crystal & case & method & remark & result \\
\hline
S on an Al site at the Σ7 (321)[$\bar{1}$11] symmetric tilt grain boundary of CsCl-structured RuAl & solute on the Al site 1.3 Å away from the interface plane, boundary area of 1.00 nm² per solute atom & DFT-r2SCAN & not checked against measurements & segregation energy from a substitutional site in bulk RuAl (negative if bound) -0.38 eV \\
Cu_Ru substitutional defect at the coincidence-site interface of RuAl(110) and TiN(111) with N termination of TiN & one solute per 1.64 nm² of interface, lattice-matched at 13:21 surface cells with a 11.3° twist, mismatch strain of 1.7% and -1.2% taken up by TiN & DFT-r2SCAN & not checked against measurements; an idealized interface, with no sites tried inside the TiN & segregation energy from a substitutional site in bulk RuAl (negative if bound) (most stable site) -0.46 eV \\
S substituting for Ru at the metastable form of the coincidence interface of RuAl(110) with O-terminated α-quartz SiO2(0001) & substituting for Ru 0.5 Å from the interface plane, one solute atom per 1.26 nm², matched at 10:6 surface cells, rotated by 0°, SiO$_2$ strained by 1.1% and -1% & DFT-r2SCAN & not checked against measurements; an idealized interface, with no sites tried inside the SiO2; the partner has distorted; the clean interface may be only metastable; a lower, rearranged form isn't counted; the host has moments that may be an artifact; the interface was relaxed in a higher electronic state & segregation energy from a substitutional site in bulk RuAl (negative if bound) -3.03 eV \\
Cl substituting for Al at the coincidence interface of RuAl(110) with Ta-terminated WC-type TaN(0001) & one solute atom per 1.51 nm², matched at 6:10 surface cells, rotated by 24.7°, TaN strained by 1.6% and -0.5% & DFT-PBEsol & not checked against measurements; an idealized interface, with no sites tried inside the TaN & segregation energy from a substitutional site in bulk RuAl (negative if bound) (most stable site) -1.46 eV \\
Cl-for-Ru substitution at the CSL interface of RuAl(110) and 3C-SiC(111) (Si-terminated) & one solute per 1.64 nm² of interface, lattice-matched at 13:20 surface cells with a 16.1° twist, mismatch strain of 0.8% and -1.3% taken up by SiC & RPBE & not checked against measurements; an idealized interface, with no sites tried inside the SiC & segregation energy from a substitutional site in bulk RuAl (negative if bound) (most stable site) -1.76 eV \\